Simulation summary

CdAg2SiSe4 in Pmn21, No. 31 by AM05 → harmonic mean of the directional hole effective masses 0.717 m_e